First-principles data

1. V2La (P6/mmm): PBEsol+DMFT (remark: not the ground state) max. long-lived d moment (PM state) 0.722 μB, largest instantaneous d-electron local moment 2.157 μB, quasiparticle mass enhancement 1.568
2. As4SO7 (P-1), at 1.5 GPa: r2SCAN+D3(BJ) (remark: doubtful) reciprocal of the direction-averaged inverse hole effective mass 1.298 m_0
3. Ni6TiAs (P4/mmm): MACE-MPA-0 (machine-learned potential) (remark: without LO-TO splitting) highest phonon wavenumber at q = 0 (without LO–TO splitting) 279 1/cm
4. ordered Sr0.5Ca0.5PbTe2 (Imma), Imma ordered phase, 62% dissimilar pairs: hybrid DFT (HSE06) volume 35 Å^3/atom
5. SnAsS3 (R-3): TPSSh computed lowest direct bandgap 1.574 eV
6. PTeF3 (Pmn21), under 8 GPa: HSE06+D3 CBM effective mass 0.75 m_0
7. Sc5Al (P-62m): DFT (PBEsol) ΔE_f -0.1 eV/atom
8. Hf4BP3 (Pm-3m), at 4.5 GPa: PBEsol+SOC density of electronic states g(E) within roughly 0.2 eV on either side of the Fermi level 0.362 states/eV per atom
9. ordered MnGe2Se0.5Te2.5 (C2/m): hybrid DFT (HSE06) (remark: not the ground state) magnetization M 0.8 Bohr magnetons per atom
10. NiCoCr6Mo2Nb2 (P2/m): HSEsol computed band-gap energy 0.0 eV
11. MgHg3Se2Te2 (Cmm2): WC (remark: without LO-TO splitting) highest phonon wavenumber at q = 0 (without LO–TO splitting) 285 1/cm
12. W6MoTa (Cmmm): DFT (PBEsol) ΔE_f -0.1 eV/atom
13. ordered Sr0.5Ca0.5SO4 (R-3): DFT (r2SCAN) volume 13 Å^3/atom
14. C5H4N2O3S2 (P-1), at 1 GPa: HSE06+D3 computed band-gap energy 3.1 eV
15. titanium monoselenide (Pnma), +0.8% strain applied along the [001] axis: DFT (PBEsol) density of electronic states g(E) within roughly 0.2 eV on either side of the Fermi level 0.551 states/eV per atom, total energy per atom referenced to zero strain 0.366 meV atom⁻¹, uniaxial tensile stress (negative in compression) 0.890 GPa
16. GeSi5 (P2/c), +2% isotropic strain within the (001) plane: hybrid DFT (HSE06) computed lowest direct bandgap 0.793 eV, reciprocal of the direction-averaged inverse hole effective mass 0.197 m_0, total energy per atom referenced to zero strain 8.793 meV atom⁻¹, average of the two in-plane principal stresses (tension taken as positive) 3.356 GPa